DFT results

formula & symmetry & functional & density [g/cm³] & decomposition energy ΔE$_{d}$ (compound minus competing phases) [meV/atom] & Fermi-level density of states [per eV per atom] \\
\hline
BaRh2Sn2 & I4/mmm & GGA-PBEsol & 8.25 & -1 & 0.41 \\